Computed values

crystal & case & functional & shortest bond from adsorbate O to surface Rh [Å] & C-H bond length within the adsorbate [Å] & C-C bond length within the adsorbate [Å] & C-O bond length within the adsorbate [Å] \\
\hline
CH$_3$CH$_2$O adsorbed on Rh(111) precovered with hexafluoroacetylacetonate at 1.3 per nm² & 1.57 nm² cell, hfac: hexafluoroacetylacetonate & rev-vdW-DF2 & 2.11 & 1.10 & 1.51 & 1.45 \\